Simulation summary

We ran LAK on r2SCAN geometries on an O atom (bonded to 2 In and 2 Ga; 3.95 Å from the defect) at interstitial H (charge -1; as H on metal; nearest metals Ga at 1.5 Å, Zn at 2.5 Å, In at 2.6 Å, Zn at 2.9 Å and In at 3.3 Å) in a-InGaZnO4 (cooling rate 270 K/ps) (remark: such values missed their lab check; a learned potential made the glass; usually not the lowest form at this charge) and found that its ¹⁷O quadrupolar coupling constant C_Q is 4.58 MHz.